{"compound": "InBi₃S₆", "space_group": "R3m, No. 160", "method": "optB86b-vdW", "formation energy [eV/atom]": -0.45}
{"compound": "PdCs₂As₂", "space_group": "Cmcm, No. 63", "method": "r2SCAN", "formation energy [eV/atom]": -0.65}
{"compound": "Au₈MnCs₈I₁₅Br₈", "space_group": "P1, No. 1", "method": "HSEsol", "formation energy [eV/atom]": -0.88}
{"compound": "Sc₇Sb₂Te₂", "space_group": "Imm2, No. 44", "method": "r2SCAN", "formation energy [eV/atom]": -0.92}
{"compound": "RuBi₅Ag₁₈Se₁₈", "space_group": "P1, No. 1", "method": "r2SCAN+rVV10", "formation energy [eV/atom]": -0.15}
{"compound": "BiIn7V8O28", "space_group": "C2", "method": "r2SCAN", "formation energy [eV/atom]": -2.23}
{"compound": "Gd₃AsS₂", "space_group": "P3̄m1, No. 164", "method": "r2SCAN+rVV10", "formation energy [eV/atom]": -2.14}
{"compound": "Sn₃F₈", "space_group": "P2₁/c, No. 14", "method": "r2SCAN+rVV10", "formation energy [eV/atom]": -2.62}
{"compound": "LiPt7", "space_group": "Fm-3m", "method": "PBEsol", "formation energy [eV/atom]": -0.24}
{"compound": "Ga₃Co₂Lu₃", "space_group": "Cmcm, No. 63", "method": "r2SCAN+rVV10", "formation energy [eV/atom]": -0.51}
{"compound": "ordered Hg₀.₈Cd₀.₂Se", "space_group": "I4̄m2, No. 119", "method": "PBEsol", "formation energy [eV/atom]": -0.28}
{"compound": "pyrochlore Hg₂Cu₂SF₆", "method": "r2SCAN", "formation energy [eV/atom]": -1.51}
{"compound": "Al₃Hf₅", "space_group": "P6₃/mcm, No. 193", "method": "r2SCAN", "formation energy [eV/atom]": -0.34}
{"compound": "Hg3SeS2", "space_group": "C2", "method": "r2SCAN", "formation energy [eV/atom]": -0.24}
{"compound": "half-Heusler LiGaSn", "space_group": "F-43m", "method": "r2SCAN+rVV10", "formation energy [eV/atom]": -0.31}
{"compound": "K₂Te₂O₅", "space_group": "P2₁/c, No. 14", "method": "r2SCAN", "formation energy [eV/atom]": -1.51}
{"compound": "Rh₃GdB", "space_group": "Pm3̄m, No. 221", "method": "r2SCAN+rVV10", "formation energy [eV/atom]": -0.79}
{"compound": "CdHf23N12", "space_group": "Pmm2", "system": "no spin", "method": "r2SCAN", "formation energy [eV/atom]": -1.25}
{"compound": "Gd₃Sb₅O₁₂", "space_group": "I4̄3m, No. 217", "method": "r2SCAN", "formation energy [eV/atom]": -2.37}
{"compound": "TiZn₇Cd₂₄O₃₂", "space_group": "Cm, No. 8", "method": "r2SCAN", "formation energy [eV/atom]": -1.36}
{"compound": "SnZnCu₂Te₂Se₂", "space_group": "Fmm2, No. 42", "method": "r2SCAN+rVV10", "formation energy [eV/atom]": -0.33}
{"compound": "ZnNdSbO", "space_group": "P4/nmm, No. 129", "method": "HSE06", "formation energy [eV/atom]": -1.78}
{"compound": "Zr2Ni6Si", "space_group": "C2/m", "method": "r2SCAN", "formation energy [eV/atom]": -0.57}
{"compound": "Nb5Se2", "space_group": "I4/mmm", "method": "r2SCAN+D4", "formation energy [eV/atom]": -0.53}